DFT results

compound & symmetry & system & method & remark & result \\
\hline
amorphous form of InGaZnO$_{4}$ & - & O atom (of a hydroxyl; neighbours Ga at 1.96 Å (which has 5 O), Zn at 2.07 Å (5 O), In at 2.55 Å (5 O); H at 1.000 Å; 1.0 Å from the defect) at interstitial H (charge -1; as a hydroxyl; nearest metals Ga at 2.6 Å, Zn at 2.6 Å, Zn at 2.8 Å, In at 2.9 Å and In at 3.1 Å) & DFT (r2SCAN) & not checked against measurements; a learned potential made the glass; metals trap two of the electrons, and in HSE06 such forms are almost never as stable as charge +1; without the cell's charged background, about 0.2 eV higher per unit of positive charge; with the core hole its sign may differ & O 1s binding energy shift in the initial-state approximation, relative to the O mean in the pristine film 0.06 eV; ΔE$_{B}$(O 1s, initial state) with respect to the same site in the defect-free cell -0.23 eV \\
Ta$_{2}$AlC (tantalum aluminum carbide) & P6$_{3}$/mmc & hydrogen trapped by the aluminum vacancy, hydrogen with 3 Ta in its first coordination shell & PBEsol on rescaled r²SCAN geometries & not checked against measurements & binding energy of interstitial hydrogen to the vacancy excluding ZPE (positive for attraction) 1.16 eV; energy released when the vacancy captures an interstitial H atom (positive if exothermic, with r²SCAN zero-point correction) 1.11 eV \\
L12 scandium trialuminide & Pm$\bar{3}$m & $\mathrm{Mg_{Al}}$ & DFT-PBEsol & not checked against measurements & trace of the relaxation volume tensor 5.7 Å³; (dE_f/dε_∥)_min over orientations, (001) biaxial strain, tension positive -54 meV/%; maximum dE_f/dε over defect orientations for biaxial tensile strain in the (001) plane -50 meV/%; dE_f/dε for uniaxial stress ∥ [100] (ε > 0 in tension, min. over orientations) -22 meV/%; strain sensitivity of the defect formation energy under [100] uniaxial tensile stress, signed maximum over orientations -19 meV/% \\
splitting of chemisorbed CH$_{3}$NH$_{2}$ into adsorbed CH$_{3}$NH and a hydrogen adatom on Al-terminated RuAl(100) & - & - & harmonic transition-state theory on RPBE//rev-vdW-DF2 & the program warned about an electronic state & log10 k$_{fwd}$ (s⁻¹) at 200 °C 3.2; log10 k$_{fwd}$ (s⁻¹) at 300 °C 4.9; log10 k$_{fwd}$ (s⁻¹) at 400 °C 6.1 \\
V$_{3}$B$_{2}$ (vanadium boride) & P4/mbm & orientation-averaged, single crystal, diffuse surface scattering (p = 0) & PBEsol + a Boltzmann size-effect model & not checked against measurements; its bulk resistivity comes from a calculation that missed its lab check & resistivity at 295 K for a film thickness of 5 nm 22.6 μΩ·cm; resistivity at 295 K for a film thickness of 10 nm 16.3 μΩ·cm; resistivity at 295 K for a film thickness of 20 nm 12.9 μΩ·cm; resistivity at 295 K for a film thickness of 50 nm 10.7 μΩ·cm \\
hydroxylated (101) face of α-cristobalite SiO$_{2}$ with 4.9 OH nm⁻² present as single silanols & - & band of the bend of OH bonded to Si (the lower in wavenumber of 2 such; one mode per cell) at the reacting site after the step O-HfCl3* + NH3 → O-HfCl2(NH2)* + HCl (earlier: HfCl4 binds at O-H and loses Cl as HCl), lateral cell size 1.6 nm² & DFT-PBEsol & not checked against measurements; the product may have lower forms; less sure, as it couples to atoms that were held & out-of-plane IR intensity per cell 35 km/mol \\
clean Co(0001) surface & - & C atom (in CO; bonded to O, and to Co of the surface) of reacted W(CO)6 (split into C5O5W (on Co) and CO (on Co)), θ = 1.19 nm⁻² & RPBE ΔSCF on r²SCAN+rVV10 geometries & its lab check passed, but had no case like this; other products may be lower & C 1s binding energy (referenced to the Fermi level, calibrated to one measured line) 285.58 eV \\
model 2 of the SiO$_{2}$/Si(111) interface & - & model's 83 O atoms bonded to two Si in the amorphous SiO2 in a stack & PBEsol on HSE06 geometries & atoms' shifts narrowly missed their lab check; one small model of the interface & mean initial-state O 1s core-level shift (CLS), referenced to the average BE inside the a-SiO$_{2}$ -0.02 eV; lowest initial-state O 1s BE shift with respect to the average line position inside the a-SiO$_{2}$ -0.32 eV; highest O 1s core-level BE shift excluding final-state effects, referenced to the mean line inside the amorphous SiO$_{2}$ 0.31 eV \\
clean Ru(0001) surface & - & surface Ru atom (bonded to H and 9 Ru, and to S of the adsorbate; 0.1 Å above the adsorbate-free surface's top heavy atom) beside the adsorbed product of the step EtSH → SEt* + H* (EtSH dissociates at a bond to H), θ = 0.99 nm⁻² & r²SCAN+rVV10 & the product may have lower forms & internuclear distance of the ruthenium-hydrogen bond 1.82 Å; shortest Ru–Ru bond 2.63 Å; longest Ru-Ru bond distance 2.79 Å; interatomic distance of the Ru-S bond (substrate to adsorbate) 2.29 Å \\
SiClF* dissociation to SiF* + Cl* over the hexagonal MoSi$_{2}$(10$\bar{1}$1) surface with Si termination & - & - & harmonic transition-state theory on rev-vdW-DF2 & this method missed its lab check on barriers; the surface itself rearranges & log10 k$_{fwd}$ (s⁻¹) at 200 °C 7.8; log10 k$_{fwd}$ (s⁻¹) at 300 °C 8.6; log10 k$_{fwd}$ (s⁻¹) at 400 °C 9.2; log10(k$_{rev}$/s⁻¹) at 300 °C, per site at unit coverages 5.9 \\
diamond cubic Si & Fd-3m & interstitial Cr, net spin 5 μB at charge +1 and 4 μB at charge 0 & hybrid DFT (HSE06) & one charge would lose its carrier to a band; depends on the cell's size & ΔQ (+1/0) 0.40 amu^½ Å; largest atomic displacement between the +1 and 0 charge states 0.02 Å \\
system of one Ar atom and a single unsupported 1H-MoSe$_{2}$ sheet without defects & - & - & r²SCAN+rVV10 & r2SCAN+rVV10 missed its lab check on the few such cases measured & ΔE$_{TS}$ for permeation (vs. free gas) 11.08 eV; physisorption energy (negative if bound) -0.089 eV; E$_{a}$ for membrane permeation (from the physisorbed state) 11.17 eV \\
P21/c HfO$_{2}$ with 6.25% of the cations replaced by Al, charge-balanced by O vacancies at 1.56% site concentration & - & coherent with the (111) plane of the polar phase at +3% biaxial strain, in its own most stable orientation, one SQS supercell (Hf$_{30}$Al$_{2}$O$_{63}$) & HSE06 on r²SCAN+rVV10 geometries & not checked against measurements & calculated band-gap energy (counting any defect levels) 5.7 eV \\
gas-phase dissociative ionization e⁻ + TiCl3(OPh) → TiCl2(OPh) + Cl⁺ + 2 e⁻ & - & - & r²SCAN-D4//ωB97X-D3(BJ) & not checked against measurements & thermochemical threshold at 0 K 17.29 eV \\
SiHF adsorbed on the Rh(111) surface & - & - & r²SCAN+rVV10//rev-vdW-DF2 & the same calculation in rev-vdW-DF2 missed its lab check; the slab's lower magnetic state isn't used & reaction energy to form it from the gases HF, SiH$_{4}$ and H$_{2}$ -2.96 eV \\
reaction in water of the HF$_{2}$⁻ anion with the silicon nitride model compound Si(NH$_{2}$)$_{3}$-NHSi(NH$_{2}$)$_{3}$ to break the Si–N bond & - & microsolvated by 3 extra waters, 1 mol/L etchant, associative route & PBE0-D3(BJ)/SMD//B3LYP-D4 & this method missed its lab check & complexation free energy at 25 °C (reactant complex minus separated reactants) 3.1 kJ mol⁻¹; free energy of the Si–F bond-forming transition state TS1 relative to the isolated reactants at 25 °C 28.0 kJ mol⁻¹; free-energy difference at 25 °C (first intermediate, an adduct, minus separated reactants) -28.1 kJ mol⁻¹; Gibbs free energy of the second intermediate (adduct) relative to the separated reactants at 25 °C 23.6 kJ mol⁻¹; Gibbs energy ΔG of transition state 3 (hydrogen transfer step) with respect to infinitely separated reactants at 25 °C 23.5 kJ mol⁻¹; ΔG(separated reactants → adduct IM3) at 25 °C 0.2 kJ mol⁻¹ \\
gaseous NbF & - & - & ωB97M-V//PBE0-D3(BJ) & - & energy of the broken-symmetry triplet relative to the quintet 46.1 kJ/mol \\
clean TiN(100) & - & inhibitor layer of pyridine (bound by pyridine → C5H4N* + ½ H2), lateral cell area: 1.78 nm² & RPBE//r²SCAN+rVV10 & r2SCAN+rVV10 missed its lab check on layers' densities and losses; its electronic state is in doubt & differential reaction energy per molecule between coverages of 0 and 0.6 nm⁻² 0.19 eV; differential reaction energy per molecule between coverages of 0.6 and 1.1 nm⁻² 0.14 eV; differential reaction energy per molecule between coverages of 1.1 and 1.7 nm⁻² 0.60 eV; differential reaction energy per molecule between coverages of 1.7 and 2.2 nm⁻² 0.39 eV; differential reaction energy per molecule between coverages of 2.2 and 2.8 nm⁻² 0.44 eV; differential reaction energy per molecule between coverages of 2.8 and 3.4 nm⁻² 0.74 eV \\
gas-phase dissociative ionization e⁻ + TeEt2 → TeEt + C2H5⁺ + 2 e⁻ & - & - & ωB97M-V//ωB97X-D3(BJ) & not checked against measurements & thermochemical threshold at 0 K 10.10 eV \\
amorphous HfO$_{2}$ network & - & reaction Hf-O + H2 → Hf-H + H-O of one molecule with one Hf-O bond, single reaction site picked for a low TS: breaking bond 1.92 Å, first shell of attacked Hf 7 O, first shell of leaving O 2 Hf, angle at leaving atom 113° & transition-state theory on r²SCAN+rVV10 & not checked against measurements; a learned potential made the glass; other bonds change too; the attacked bond doesn't fully break; a higher saddle may lie on the way; no tunnelling or back reaction & log10(A/s⁻¹) at 25 °C (ZPE term included in A) 13.2; log10(A/s⁻¹) at 400 °C (ZPE term included in A) 12.7; log10(A/s⁻¹) at 900 °C (ZPE term included in A) 12.5 \\
surface reaction CHNH_ads → CH_ads + NH_ads on CoSi$_{2}$(111), Si termination & - & - & r²SCAN+rVV10//rev-vdW-DF2 & not checked against measurements & surface reaction energy ΔE, each adsorbate in its own cell 1.09 eV \\
H$_{2}$O + V(O)(OH)$_{2}$(OV(O)(OH)$_{2}$) → 2 V(O)(OH)$_{3}$ (aqueous) & - & 1 mol dm⁻³ in pure water, undissociated forms, no explicit solvent & r²SCAN-D4/SMD//B3LYP-D4 & checked against only a few measurements & Δ$_{r}$G(25 °C) 6.1 kJ mol⁻¹ \\
CH3CH2CH2CH adsorbed on Si-terminated NbSi2(10-12) & - & - & rev-vdW-DF2 & - & shortest C-Si distance (adsorbate C, surface Si) 1.92 Å; shortest C-Nb distance (adsorbate C, surface Nb) 2.59 Å; shortest H-Nb distance (adsorbate H, surface Nb) 2.21 Å; longest C-C bond length in the adsorbate 1.56 Å \\
H-terminated Si(001)-(2×1) except at the reaction site & - & reaction AsH2C(CH3)3(g) → AsHC(CH3)3* + H* (dissociative adsorption) at the two atoms of one dimer (bare Ge and bare Ge), 2.36 nm² slab cell & transition-state theory on RPBE//r²SCAN+rVV10 & r2SCAN+rVV10 missed its lab check on barriers & base-10 logarithm of the rate constant (s⁻¹) at 400 °C, with the adsorbed state as the initial state 8.8; base-10 logarithm of the rate constant (s⁻¹) at 600 °C, with the adsorbed state as the initial state 9.7 \\
intermetallic Al$_{3}$Lu & Pm$\bar{3}$m & Al_Lu-V_Lu pair & DFT (r2SCAN) & this method missed its lab check on diffusion in compounds; a lower path may exist & diffusion energy barrier 3.74 eV; sum of defect formation energy and migration barrier, stoichiometric crystal at 300 °C 6.76 eV \\
C_O with an additional F near the a-SiO$_{2}$/a-InGaZnO$_{4}$ interface, model 2 & - & depth in a-InGaZnO$_{4}$ = 4.0 Å, relative to interface 1 & hybrid DFT (HSE06) & one site in one model; includes a wider rearrangement of the stack; not checked against measurements & fluorine binding energy (positive when bound, relative to the free atom) for a charge-conserving reaction at q = +1 6.24 eV \\
homogeneous gas-phase silylation step MoO$_{2}$Cl$_{2}$ + SiHCl$_{3}$ → MoO$_{2}$(SiCl$_{3}$)Cl + HCl & - & - & r²SCAN-D4//ωB97X-D3(BJ) & not checked against measurements & activation enthalpy at 298 K relative to the separated reactants on the singlet surface 163.9 kJ mol⁻¹ \\
amorphous Al$_{2}$O$_{3}$ surface with an OH density of 7.2 nm⁻² & - & reaction C4H10O3P* + H* → C4H10 + HO3P* at a full inhibitor layer of butylphosphonic acid (bound by BuPO3H2 + OH* → PC4H10O3* + H2O; 5.4 per nm²), lateral cell area: 1.11 nm² & transition-state theory on r²SCAN+rVV10 & this method missed its lab check on layers' densities and losses; a higher saddle may lie on the way; one patch of a glass that a learned potential made; other bonds change too; the slab has a lower form; with estimated vibrations & log10 of the forward Arrhenius prefactor in s⁻¹ at 250 °C 13.0; lg(k$_{forward}$/s⁻¹) at 250 °C -19.1 \\
an isolated pair of neutral Mn and Cd atoms & - & lowest electronic state found, positive if the Cd end is positive & scalar-relativistic r²SCAN & - & dipole moment μ at an interatomic distance of 1.3 Å -1.04 D; dipole moment μ at an interatomic distance of 1.4 Å -2.01 D; dipole moment μ at an interatomic distance of 1.5 Å -0.55 D; dipole moment μ at an interatomic distance of 1.6 Å -0.57 D; dipole moment μ at an interatomic distance of 1.8 Å -0.63 D; dipole moment μ at an interatomic distance of 2 Å -0.68 D \\
CH$_{2}$CH$_{2}$OH* → CH$_{2}$CHOH* + H* on Mo(110) & - & - & optB88-vdW//rev-vdW-DF2 & the same calculation in rev-vdW-DF2 missed its lab check & E$_{TS}$ − E$_{IS}$, with the adsorbed reactant as initial state 0.43 eV \\
amorphous 1:1:4 indium-gallium-zinc oxide & - & O atom (bonded to 1 Ga and 3 Zn; 3.93 Å from the defect) at interstitial H (charge +1; as a hydroxyl; nearest metals In at 2.5 Å, Zn at 2.5 Å, Zn at 2.5 Å, Zn at 2.7 Å and In at 2.8 Å) & LAK on r²SCAN geometries & such values missed their lab check; a learned potential made the glass; includes a lasting rearrangement of the glass & electric quadrupole coupling constant C_Q of the O-17 nucleus -2.43 MHz \\
gaseous Sb(SiMe3)3 & - & name: tris(trimethylsilyl)antimony & ωB97M-V//ωB97X-D3(BJ) & the ion is at best metastable & rms radius of the anion orbital holding the extra electron after geometry relaxation 2.7 Å \\